r2SCAN ΔSCF gives interstitial Zr in monoclinic ZrO2 (space group P21/c) (charge +2, atom: Zr with 7 O at 2.06 to 2.28 Å, 4.3 Å from the defect) (remark: such values missed their lab check, which had only other elements; less sure, as charge may have moved towards the hole) a Zr 3d core-level shift relative to the perfect crystal of 0.16 eV and a final-state term of the Zr 3d CLS (referenced to the defect-free bulk) of -0.30 eV.
PBEsol ΔSCF on HSE06 geometries gives a Zr atom (bonded to 7 O at 2.00 to 2.33 Å; 3.0 Å from the defect's centre; 1.1 Å into the orthorhombic Hf0.5Zr0.5O2 from the interface) at interstitial H (charge +1; 1.4 Å into the amorphous SiO2 from the interface) in a stack of o-Hf$_{0.5}$Zr$_{0.5}$O$_{2}$(100)/a-SiO$_{2}$ heterostructure (remark: atoms' shifts narrowly missed their lab check; one small model of the interface; the alloy is an ordered stand-in) a Zr 3d BE shift vs. the same atom without the defect of 0.53 eV, a Zr 3d initial-state shift referenced to the same atom without the defect of 0.56 eV and a Zr 3d chemical shift due to final-state effects, relative to the same atom in the defect-free system of -0.03 eV.